First-principles data

We ran r2SCAN+SOC on a neutral nitrogen vacancy (VN) (next to 3 Hf and 3 Zr) in monoclinic Hf$_3$ZrC$_3$N (space group No. 8) (48-atom cell, from the pure elements) (remark: doubtful: it includes the strain energy of another functional's geometry) and found that its formation energy is 3.4 eV.